Calculated properties

[r2SCAN] coesite (SiO2), +1% equibiaxial strain in (100): harmonic average of the effective mass of holes over crystal directions = 4.451 mₑ, median of the energy distribution of optical transitions = 14.31 eV, energy relative to the unstrained structure = 1.256 meV atom⁻¹, average in-plane stress (σ_xx + σ_yy)/2 (tensile > 0) = 2.161 GPa
[LDA] C11H15CuCl2N2O2 (P1), at 2 GPa: harmonic average of the effective mass of holes over crystal directions = 3.258 mₑ
[LDA] rhombohedral Ba2BiTaO6, strained +2.4% in shear between [1-100] and [0001] (remark: doubtful): harmonic average of the effective mass of holes over crystal directions = 0.414 mₑ
[rSCAN] ordered GeSe0.25Te0.75 (Cm, #8): harmonic average of the effective mass of holes over crystal directions = 0.132 mₑ
[HLE16] delafossite AgAlO2 (R-3m, #166), ε_[11-20] = +1.5%, uniaxial (remark: doubtful): harmonic average of the effective mass of holes over crystal directions = 1.859 mₑ
[r2SCAN+rVV10] C12H12Cl4N2Ni (P-1, #2), same cell size and shape as C12H12Cl4N2Pd (remark: doubtful): harmonic average of the effective mass of holes over crystal directions = 4.039 mₑ
[rVV10] C14H16N2Se6 (P-1, #2), under 4 GPa: harmonic average of the effective mass of holes over crystal directions = 1.799 mₑ
[r2SCAN+D4] tetragonal CHN, under 4 GPa (remark: doubtful): harmonic average of the effective mass of holes over crystal directions = 1.901 mₑ
[TASK] Y2ZnPtO6 (C2/m, #12): harmonic average of the effective mass of holes over crystal directions = 1.607 mₑ
[SCAN+rVV10] MgTiO3 (R32), R32 order with 12% unlike pairs: harmonic average of the effective mass of holes over crystal directions = 1.609 mₑ
[PBEsol] Rb2AuBr7 (I4/mmm): harmonic average of the effective mass of holes over crystal directions = 0.331 mₑ
[optB88-vdW] COS (R3m, #160), under 3 GPa: harmonic average of the effective mass of holes over crystal directions = 2.670 mₑ
[PBEsol] Mg2HgZn2Te5 (R3m): harmonic average of the effective mass of holes over crystal directions = 0.185 mₑ
[r2SCAN] Na2SrMnP2O8 (P-3m1, #164), same cell size and shape as Na2BaMnP2O8 (remark: doubtful): harmonic average of the effective mass of holes over crystal directions = 3.199 mₑ
[vdW-DF] Cd7STe6 (R3m, #160): harmonic average of the effective mass of holes over crystal directions = 0.170 mₑ
[r2SCAN] CaIn2Te4 (I422, #97), -1.5% equibiaxial strain in (001): harmonic average of the effective mass of holes over crystal directions = 0.471 mₑ, energy relative to the unstrained structure = 2.784 meV atom⁻¹, average in-plane stress (σ_xx + σ_yy)/2 (tensile > 0) = -0.869 GPa